Crystal	Space group	Functional	Electronic density of states near the Fermi level (within about 0.2 eV) [states/eV per atom]
orthorhombic AgGaOS	Pmm2, orthorhombic	PBE	0.110